PBEsol predicts that molybdenum cluster (n = 6) on a bare TiN(100) substrate (lowest-energy structure found, unreacted with the surface) (remark: the same calculation in r2SCAN+rVV10 missed its lab check) has a binding energy per atom relative to isolated adatoms (positive = bound) of 2.38 eV, an energy to remove one atom from the cluster as an isolated adatom of 2.97 eV, an E_f/atom, referenced to the bulk metal of 1.85 eV, an energy released per atom on forming the adsorbed cluster from free gas-phase atoms (positive if exothermic) of 5.27 eV, a binding energy relative to separate adsorbed clusters of 4 and 2 atoms (positive if bound) of 2.40 eV and a binding energy relative to separate adsorbed clusters of 3 and 3 atoms (positive if bound) of 3.90 eV.
PBEsol predicts that Zn_3 on single-layer WSe2 (lowest-energy structure found, unreacted with the surface) (remark: the same calculation in r2SCAN+rVV10 missed its lab check) has a binding energy per atom relative to isolated adatoms (positive = bound) of 0.28 eV, an energy to remove one atom from the cluster as an isolated adatom of 0.59 eV, an E_f/atom, referenced to the bulk metal of 1.16 eV and an energy released per atom on forming the adsorbed cluster from free gas-phase atoms (positive if exothermic) of 0.42 eV.
r²SCAN+rVV10 predicts that a 4-atom Pd cluster on bare θ-TaN(0001), ending in Ta (lowest form found, unreacted with the surface) (remark: this method missed its lab check; a larger cell may hold a lower, longer shape; the program warned about an electronic state; the slab's magnetism may be an artefact) has a binding energy per atom relative to isolated adatoms (positive = bound) of 0.06 eV, an energy to remove one atom from the cluster as an isolated adatom of 0.11 eV, an energy released per atom on forming the adsorbed cluster from free gas-phase atoms (positive if exothermic) of 5.45 eV and a binding energy relative to separate adsorbed clusters of 2 and 2 atoms (positive if bound) of 0.26 eV.
PBEsol predicts that a 6-atom Rh cluster adsorbed on Si(111) whose top Si atoms each carry one CH3 (lowest-energy structure found, unreacted with the surface) (remark: the same calculation in r2SCAN+rVV10 missed its lab check; may include a change of the surface itself; an atom lies within the surface; includes the cost of raising sunken adatoms to the surface; rests on an intact structure that is metastable against reacting with the surface) has a binding energy per atom relative to isolated adatoms (positive = bound) of -1.87 eV and an energy to remove one atom from the cluster as an isolated adatom of -1.43 eV.
PBEsol gives a 5-atom copper cluster on the α-cristobalite SiO2(101) surface functionalized with 4.9 Si-CH3 groups/nm² (lowest-energy structure found, unreacted with the surface) (remark: the same calculation in r2SCAN+rVV10 missed its lab check) a binding energy per atom relative to isolated adatoms (positive = bound) of 1.75 eV, an energy to remove one atom from the cluster as an isolated adatom of 2.07 eV, an E_f/atom, referenced to the bulk metal of 1.98 eV, an energy released per atom on forming the adsorbed cluster from free gas-phase atoms (positive if exothermic) of 2.10 eV and a binding energy relative to separate adsorbed clusters of 3 and 2 atoms (positive if bound) of 2.07 eV.
RPBE gives Au ad-cluster of 3 atoms on Ta(110) (lowest-energy structure found, unreacted with the surface) (remark: the same calculation in r2SCAN+rVV10 missed its lab check) a binding energy per atom relative to isolated adatoms (positive = bound) of -0.08 eV, an energy to remove one atom from the cluster as an isolated adatom of -0.12 eV, an E_f/atom, referenced to the bulk metal of -1.14 eV and an energy released per atom on forming the adsorbed cluster from free gas-phase atoms (positive if exothermic) of 3.59 eV.
PBEsol gives Au_3 on single-layer MoS2 (lowest-energy structure found, unreacted with the surface) (remark: the same calculation in r2SCAN+rVV10 missed its lab check) a binding energy per atom relative to isolated adatoms (positive = bound) of 1.11 eV, an energy to remove one atom from the cluster as an isolated adatom of 1.28 eV, an E_f/atom, referenced to the bulk metal of 1.63 eV and an energy released per atom on forming the adsorbed cluster from free gas-phase atoms (positive if exothermic) of 2.10 eV.
PBEsol gives Ru_2 on single-layer MoSe2 (lowest-energy structure found, unreacted with the surface) (remark: the same calculation in r2SCAN+rVV10 missed its lab check; rests on an intact structure that is metastable against reacting with the surface; a cluster changed between flat and heaped in this method; the flat form isn't level) a binding energy per atom relative to isolated adatoms (positive = bound) of 0.22 eV, an energy to remove one atom from the cluster as an isolated adatom of 0.44 eV, an E_f/atom, referenced to the bulk metal of 4.21 eV and an energy released per atom on forming the adsorbed cluster from free gas-phase atoms (positive if exothermic) of 3.56 eV.
rev-vdW-DF2 gives a 4-atom silver cluster adsorbed on the hydrogen-passivated 4H-SiC(0001) surface (one H per outermost Si) (lowest-energy structure found, unreacted with the surface) (remark: the same calculation in r2SCAN+rVV10 missed its lab check) a binding energy per atom relative to isolated adatoms (positive = bound) of 1.11 eV, an energy to remove one atom from the cluster as an isolated adatom of 1.81 eV, an E_f/atom, referenced to the bulk metal of 1.41 eV, an energy released per atom on forming the adsorbed cluster from free gas-phase atoms (positive if exothermic) of 1.36 eV and a binding energy relative to separate adsorbed clusters of 2 and 2 atoms (positive if bound) of 0.96 eV.
r²SCAN+rVV10 gives platinum cluster (n = 5) on a bare GaN(10-10) substrate (lowest-energy structure found, unreacted with the surface) (remark: this method missed its lab check; a larger cell may hold a lower, longer shape) a binding energy per atom relative to isolated adatoms (positive = bound) of 0.85 eV, an energy to remove one atom from the cluster as an isolated adatom of 1.44 eV, an E_f/atom, referenced to the bulk metal of 1.18 eV, an energy released per atom on forming the adsorbed cluster from free gas-phase atoms (positive if exothermic) of 4.93 eV and a binding energy relative to separate adsorbed clusters of 3 and 2 atoms (positive if bound) of 2.01 eV.
PBEsol predicts that a 3-atom W cluster on Ti(0001) (lowest form found, unreacted with the surface) (remark: the same calculation in r2SCAN+rVV10 missed its lab check; includes a change of the slab's own moment; rests on an intact structure that is metastable against reacting with the surface; the program warned about an electronic state; the slab's magnetism may be an artefact) has a binding energy per atom relative to isolated adatoms (positive = bound) of 0.77 eV and an energy to remove one atom from the cluster as an isolated adatom of 1.30 eV.
RPBE gives a supported Ta_3 cluster on Ru(0001) with a quarter-monolayer (2×2) adlayer of hcp-site O (lowest-energy configuration found, surface reaction allowed) (remark: the same calculation in r2SCAN+rVV10 missed its lab check; it reacts with the surface, and a lower structure may well be missing) a binding energy per atom relative to isolated adatoms (positive = bound) of 1.16 eV, an E_f/atom, referenced to the bulk metal of -1.78 eV and an energy released per atom on forming the adsorbed cluster from free gas-phase atoms (positive if exothermic) of 9.26 eV.